{"formula": "C₆H₄Cl₂N₂O₂", "sg": "P2₁/c", "xc": "r²SCAN+rVV10", "b-axis electron effective mass [mₑ]": 4.0, "effective electron mass at 16° to the [101] direction [mₑ]": 4.2, "effective electron mass at 15° to the [101̄] direction [mₑ]": 26}
{"formula": "AgNi2RuO6", "sg": "R3", "xc": "r²SCAN+U", "mn* parallel to the (001) plane [mₑ]": 2.4, "electron effective mass along c [mₑ]": 1.5}
{"formula": "La₃WO₆(BO₃)", "sg": "P6₃", "xc": "r²SCAN", "mn* parallel to the (001) plane [mₑ]": 8.0, "electron effective mass along c [mₑ]": 3.0}
{"formula": "C₂H₁₀Cl₂N₂Pt", "sg": "P4/mnc", "xc": "r²SCAN+rVV10", "mn* parallel to the (001) plane [mₑ]": 1.7, "electron effective mass along c [mₑ]": 7.0}
{"formula": "C₈H₈ClNO", "sg": "Cc", "xc": "r²SCAN+rVV10", "b-axis electron effective mass [mₑ]": 3.9, "effective electron mass at 10° to the [101̄] direction [mₑ]": 4.1, "effective electron mass at 21° to the [101] direction [mₑ]": 12}
{"formula": "LaHfTaO6", "sg": "P-31c", "xc": "r²SCAN", "mn* parallel to the (001) plane [mₑ]": 2.3, "electron effective mass along c [mₑ]": 12}
{"formula": "K₂Al₂As₂O₇", "sg": "P3̄m1", "xc": "r²SCAN", "mn* parallel to the (001) plane [mₑ]": 1.1, "electron effective mass along c [mₑ]": 0.94}
{"formula": "orthorhombic Pb₂MnWO₆", "sg": "Pnma", "xc": "r²SCAN+U", "b-axis electron effective mass [mₑ]": 2.3, "electron effective mass along c [mₑ]": 3.1}
{"formula": "MgMnCm₂O₆", "sg": "P2₁/c", "xc": "r²SCAN+U", "electron effective mass perpendicular to the ab plane [mₑ]": 5.0, "conduction-band effective mass along a [mₑ]": 7.4, "b-axis electron effective mass [mₑ]": 28}
{"formula": "LiCe₂I₆", "sg": "P1̄", "xc": "r²SCAN+rVV10", "effective mass of electrons at an angle of 2° to the crystallographic b axis [mₑ]": 32}
{"formula": "Rb₃KCu₂F₉", "sg": "P3̄m1", "xc": "r²SCAN", "mn* parallel to the (001) plane [mₑ]": 29}
{"formula": "CsTeF₅", "sg": "Pnma", "xc": "r²SCAN", "conduction-band effective mass along a [mₑ]": 0.89, "b-axis electron effective mass [mₑ]": 1.0, "electron effective mass along c [mₑ]": 1.4}